Simulation summary

With HLE16, we obtain for HfGeO₄ in P4/nbm, No. 125 a median optical excitation energy of 9.009 eV. Calculations on ordered MgSn₀.₅Ge₁.₅O₃ in Cm, No. 8 with r2SCANh yield a median optical excitation energy of 6.402 eV. With HSE06, we obtain for ZrAuIn in F4̄3m, No. 216 a median optical excitation energy of 2.519 eV. With SCAN, we obtain for MgSO4 in I-4 a median optical excitation energy of 13.61 eV.